First-principles data

KGaOS [Pmm2], on the lattice of KGaOSe; DFT (PBEsol); DOS within ~0.2 eV of EF: 0.138 states/eV per atom
C8H8O2Te2 [P-1], under 3 GPa; r²SCAN+D3(BJ)-ATM+SOC; DOS within ~0.4 eV of EF: 0.086 states/eV per atom
Zn2Ga3AlO8 [R-3m]; MACE-MPA-0+D3(BJ) (machine-learned potential); second-order elastic constant C44: 69.48 GPa; ν (Hill average): 0.309; longitudinal wave velocity of the polycrystalline aggregate: 7.063 km s⁻¹; speed of sound (shear waves, polycrystal): 3.713 km s⁻¹; Debye temperature from elastic constants: 567.2 K
CdAlGaS2Te2 [C2]; DFT (PBEsol); mean atomic volume: 27 Å3/atom
Mo3Si2 [P4/mbm]; DFT (PBEsol); second-order elastic constant C33: 318.7 GPa; second-order elastic constant C44: 159.4 GPa; ν (Hill average): 0.325; longitudinal wave velocity of the polycrystalline aggregate: 6.771 km s⁻¹; speed of sound (shear waves, polycrystal): 3.450 km s⁻¹; Debye temperature from elastic constants: 476.8 K
V2MoO8 [Cmm2], uniaxial [100] strain of -0.75%; evGW0@PBEsol; calculated minimum vertical band gap: 2.947 eV
CoRhAl [P3m1]; DFT (PBEsol); bulk elastic modulus: 182 GPa
Mg2CdZnTe4 [Pm]; DFT (LDA); calculated minimum vertical band gap: 1.061 eV
TaPd7 [Fm-3m]; PBEsol+DMFT; largest lasting magnetic moment of any d shell in the paramagnetic regime: 0.052 Bohr magnetons; max. instantaneous d moment: 0.719 Bohr magnetons; quasiparticle mass enhancement 1/Z: 1.065
Zr4TiMoN6 [Amm2]; PET-OMat-S (machine-learned potential) (remark: without LO-TO splitting); highest-frequency Γ mode without LO–TO splitting: 652 cm-1
Nb8Ti [I4/mmm], -3.6% (100) biaxial strain, out-of-plane dimension fixed; DFT (PBEsol); DOS within ~0.2 eV of EF: 1.445 states/eV per atom; strain energy Es: 59.08 meV/atom; ⟨σ∥⟩ (tension positive): -16.46 GPa
BSiAsN4 [R3]; DFT (r2SCAN); mean atomic volume: 13 Å3/atom
PdS2Cl6 [P-1]; hybrid DFT (HSE06); calculated Eg: 2.9 eV
IrF4 [Fdd2], under 2.5 GPa; DFT (r2SCAN); maximum spin magnetic moment on a single atom: 0.696 Bohr magnetons
Cd4OS3 [Pmn21]; DFT (r2SCAN); mean atomic volume: 23 Å3/atom
Cu4Zn3 [I4/mmm]; DFT (LDA); calculated Eg: 0.0 eV
ScFe4Ga [F-43m], noncoplanar tetrahedral spin state; WC; DOS within ~0.2 eV of EF: 1.112 states/eV per atom; maximum spin magnetic moment on a single atom: 1.314 Bohr magnetons; energy relative to the FM-initialized state: 153.0 meV per Fe atom
Co2NiAl [P4/mmm]; hybrid DFT (HSE06) (remark: doubtful: it relaxed to a cell whose proportions differ from the given one's by over 8%); E_f: -0.4 eV per atom
Mn4AuC2As [P-6m2]; vdW-DF-cx; magnetic moment per atom: 1.0 μ_B/atom
LiIn3P2Te2 [P-4m2]; DFT (PBEsol) (remark: without LO-TO splitting); highest-frequency Γ mode without LO–TO splitting: 358 cm-1
Ru8Ga [I4/mmm]; DFT (PBEsol); E_f: 0.0 eV per atom
CrCo [Pnma]; MACE-MPA-0 (machine-learned potential); mean atomic volume: 11 Å3/atom
C3Se8 [P-1]; HSE06+D3; calculated Eg: 1.9 eV
Hf4MoN4 [I4/m], lattice parameters set to Hf4ZrN4 values; rVV10; DOS within ~0.2 eV of EF: 0.293 states/eV per atom
Ba2AgCuTe2F2 [P-4m2]; DD-RSH-CAM; calculated minimum vertical band gap: 2.890 eV
oxammite (C2H10N2O5); PET-MAD-S 1.6+D3(BJ) (machine-learned potential) (remark: without LO-TO splitting); highest-frequency Γ mode without LO–TO splitting: 3350 cm-1
HfZrSi2O8 [Pm]; MS2 (remark: doubtful: it includes the strain energy of another functional's geometry); E_f: -3.1 eV per atom
Ba2InBiP [P21/m], under 0.5 GPa; DFT (LDA); DOS within ~0.2 eV of EF: 0.443 states/eV per atom
Ba2MnSO6 [P4/mmm]; hybrid DFT (HSE06) (remark: not the ground state); E_f: -1.7 eV per atom
ZnMnO3 [Cmcm]; DFT (PBEsol); magnetic moment per atom: 0.6 μ_B/atom
LuZrFeGe2 [C2/m]; DFT (PBEsol) (remark: without LO-TO splitting); highest-frequency Γ mode without LO–TO splitting: 331 cm-1
CsK2Ag3C6 [C2/m], lattice parameters set to RbK2Ag3C6 values; EV93 (remark: doubtful); directionally averaged hole effective mass (harmonic mean): 1.089 mₑ